Calculated properties

a single Cu adatom at an A step (with a square microfacet), with Zn in every second site of its edge, of Cu(111) / r2SCAN+rVV10 (remark: the added element's arrangement is assumed) / distance to the nearest Cu atom at the step's foot: 2.38 Å / Bader charge at the step's foot: -0.01 e / size of the Hirshfeld local spin moment at the step foot: 0.00 μ_B